DFT results

Zn₃Zr (P6₃/mmc) by MACE-MPA-0 (machine-learned potential) (remark: doubtful: the cell and its end members may not have kept one structure) → alloy formation energy referenced to the P63/mmc phases of zirconium and zinc -288.7 meV per atom
ZrZn (Pmma) by DFT-PBEsol (remark: doubtful: the cell and its end members may not have kept one structure) → alloy formation energy referenced to the P63/mmc phases of zirconium and zinc -298.8 meV per atom